DFT results

According to Stillinger-Weber (force field), Cd3ZnSe4 in P3m1 (-1.5% biaxial strain in the (0001) plane) has a strain energy per atom of 4.652 meV per atom and an average in-plane normal stress (+ tensile, − compressive) of -1.919 GPa.
According to SevenNet-0 (machine-learned potential), cubic PbAu$_2$ in Fd$\bar{3}$m, no. 227 (ε$_{biax}$ = +2.4% in the (110) plane) has a strain energy per atom of 4.860 meV per atom and an average in-plane normal stress (+ tensile, − compressive) of 1.471 GPa.
At the SevenNet-0 (machine-learned potential) level, rhombohedral NiRu in R$\bar{3}$m, no. 166 (ε$_{biax}$ = +2% in the (0001) plane) shows a strain energy per atom of 14.18 meV per atom and an average in-plane normal stress (+ tensile, − compressive) of 8.759 GPa.
At the PET-OMat-S (machine-learned potential) level, rhombohedral IGZO in R3m, no. 160 (uniaxial strain ∥ [11$\bar{2}$0]: -1.5%) shows a strain energy per atom of 1.339 meV per atom and a uniaxial stress σ (positive in tension) of -2.342 GPa.
At the MACE-MPA-0 (machine-learned potential) level, rhombohedral Ge$_3$Si$_3$N$_8$ in R3, no. 146 (ε$_{biax}$ = +1% in the (0001) plane) shows a strain energy per atom of 3.154 meV per atom and an average in-plane normal stress (+ tensile, − compressive) of 4.599 GPa.
At the GFN1-xTB (tight binding) level, rhombohedral In$_4$P$_3$As in R3m, no. 160 (+2.25% [1$\bar{1}$00]/[0001] shear strain) shows a strain energy per atom of 0.812 meV per atom and a stress in shear of 0.434 GPa.
At the PBEsol level, rock-salt BaTe in Fm-3m (+3.6% uniaxial strain along [001], other dimensions held) shows a strain energy per atom of 11.04 meV per atom and a uniaxial stress σ (positive in tension) of 2.228 GPa.
According to PET-MAD-S 1.6 (machine-learned potential), trigonal Mg$_2$CaSb$_2$ in P$\bar{3}$m1, no. 164 (ε$_{biax}$ = +1.2% in the (10$\bar{1}$0) plane) has a strain energy per atom of 1.868 meV per atom and an average in-plane normal stress (+ tensile, − compressive) of 0.891 GPa.
At the WC level, a sheet of CdBrI (+0.8% biaxial strain in its plane) shows a strain energy per atom of 0.732 meV per atom and a mean in-plane stress (σ$_{xx}$ + σ$_{yy}$)/2 (negative in compression) of 0.289 N/m.
At the PBE level, trigonal Ge$_3$Si in P3m1, no. 156 (ε$_{biax}$ = -1.5% in the (0001) plane) shows a strain energy per atom of 5.909 meV per atom and an average in-plane normal stress (+ tensile, − compressive) of -2.734 GPa.
At the PET-MAD-S 1.6 (machine-learned potential) level, Ge5SiC2 in R3m (+1% biaxial strain in the (0001) plane) shows a strain energy per atom of 1.985 meV per atom and an average in-plane normal stress (+ tensile, − compressive) of 1.935 GPa.
At the PET-OMAD-S (machine-learned potential) level, monoclinic Ga$_2$InYO$_6$ in Cm, no. 8 (uniaxial strain ∥ [100]: +1.2%) shows a strain energy per atom of 0.593 meV per atom and a uniaxial stress σ (positive in tension) of 1.333 GPa.
According to GFN1-xTB (tight binding), orthorhombic SnSi$_4$Ge$_5$ in Imm2, no. 44 (+1.5% [001]/[100] shear strain) has a strain energy per atom of 0.719 meV per atom and a stress in shear of 0.642 GPa.
At the SevenNet-0 (machine-learned potential) level, tetragonal tin(IV) sulfide in I4/m, no. 87 (uniaxial strain ∥ [001]: +1.5%) shows a strain energy per atom of 0.891 meV per atom and a uniaxial stress σ (positive in tension) of 0.672 GPa.
At the MEAM (force field) level, tetragonal CoFeMn in I4mm, no. 107 (+3.38% [100]/[001] shear strain) shows a strain energy per atom of 3.147 meV per atom and a stress in shear of 2.552 GPa.
According to CHGNet 0.3.0 (machine-learned potential), rhombohedral Al$_3$GaO$_6$ in R$\bar{3}$, no. 148 (uniaxial strain ∥ [0001]: +3%) has a strain energy per atom of 5.998 meV per atom and a uniaxial stress σ (positive in tension) of 6.682 GPa.
At the SevenNet-l3i5+D3(BJ) (machine-learned potential) level, orthorhombic SnGeSi$_2$O$_8$ in Cmm2, no. 35 (uniaxial strain ∥ [100]: -1%) shows a strain energy per atom of 1.250 meV per atom and a uniaxial stress σ (positive in tension) of -4.329 GPa.
At the non-SCC DFTB (tight binding) level, orthorhombic tridymite (silicon dioxide) in C222$_1$, no. 20 (uniaxial strain ∥ [100]: +1.2%) shows a strain energy per atom of 0.272 meV per atom and a uniaxial stress σ (positive in tension) of 0.554 GPa.
According to vdW-DF-C09, alpha-lithium metaaluminate (+2.4% axial strain along [1$\bar{1}$00] at fixed cross-section) has a strain energy per atom of 5.665 meV per atom and a uniaxial stress σ (positive in tension) of 8.978 GPa.
At the MACE-MPA-0+D3(BJ) (machine-learned potential) level, Zn6S3SeTe2 in P3m1 (+1.6% biaxial strain in the (0001) plane, other dimensions held) shows a strain energy per atom of 4.755 meV per atom and an average in-plane normal stress (+ tensile, − compressive) of 1.999 GPa.
At the MACE-MPA-0 (machine-learned potential) level, monoclinic Ag$_2$H$_2$OSe in Pm, no. 6 (+1.5% [010]/[100] shear strain) shows a strain energy per atom of 0.064 meV per atom and a stress in shear of 0.082 GPa.
According to GFN1-xTB (tight binding), In3GaN3As in Amm2 (+1.5% shear strain between [001] and [100]) has a strain energy per atom of 0.263 meV per atom and a stress in shear of 0.314 GPa.
At the non-SCC DFTB (tight binding) level, w-boron nitride (ε$_{biax}$ = -1% in the (11$\bar{2}$0) plane) shows a strain energy per atom of 2.981 meV per atom and an average in-plane normal stress (+ tensile, − compressive) of -7.707 GPa.
According to LDA, a 2D sheet of antimony tritelluride (both in-plane lattice constants changed by +2%) has a strain energy per atom of 6.436 meV per atom and a mean in-plane stress (σ$_{xx}$ + σ$_{yy}$)/2 (negative in compression) of 1.585 N/m.